Formula & Symmetry & System & Functional & Mean transverse strain ε_trans [%] \\
\hline
SbAsN6 & R3 & +1% uniaxial strain along [11-20] & r²SCAN & -0.314 \\